First-principles data

compound & space group & system & method & result \\
\hline
Ba$_2$Sc$_2$Cu$_{13}$ (0001) surface & P$\bar{3}$m1 & - & r2SCAN meta-GGA & surface energy per unit area 0.15 J/m^2 \\
CsBaInTe3 & Cmcm & compare: mixture & RPBE & GGA-RPBE atomic volume 51.87 Å^3/atom; formation energy computed using the RPBE functional -1.107 eV atom⁻¹ \\